Computed values

1. 4H-silicon carbide, complex of a B-for-C substitution and a F interstitial defect (B_{C}–Fᵢ), 4H polytype, charge -1, spin 1/2, on the quasi-cubic site of C, about Cs symmetry, nucleus: Si with 1 F at 1.88 Å, 3 C at 1.88 to 1.94 Å and 1 B at 2.03 Å, 2.03 Å from the atom with the most spin, mean of 2 alike: PBEsol on HSE06 geometries (remark: this charge is never the stable one; the isotropic part lacks core polarization) ²⁹Si isotropic hf coupling (Axx + Ayy + Azz)/3 -48.6 MHz, axial spin-dipolar term b of the ²⁹Si A-tensor (A∥ = a_iso + 2b) -10.5 MHz
2. diamond cubic Si in Fd-3m, Sn on Si's site next to interstitial Cu, charge 0, spin 1/2, about C2v symmetry, nucleus: Si with 4 Si at 2.36 to 2.39 Å and 1 Cu at 2.44 Å, 2.44 Å from the atom with the most spin, mean of 2 alike: r²SCAN on HSE06 geometries (remark: probably depends on the cell's size; the isotropic part lacks core polarization) ²⁹Si isotropic hf coupling (Axx + Ayy + Azz)/3 -23.7 MHz, axial spin-dipolar term b of the ²⁹Si A-tensor (A∥ = a_iso + 2b) 0.47 MHz